[DFT-HSE06] α-Al2O3 (space group R-3c), Br on O's site, net spin 1 μB at charge 0 and 0 μB at charge -1 (remark: one charge is never the lowest (negative U)): transition level above valence band (0/-1) = 7.23 eV, transition level below conduction band (0/-1) = 0.88 eV
[DFT-HSE06] 4H-silicon carbide (space group P63mc), point defect Rh_{i}, N↑ − N↓ equivalent to 0 μB at q = +3 and 1 μB at q = +2: transition level above valence band (+3/+2) = 0.62 eV, transition level below conduction band (+3/+2) = 2.52 eV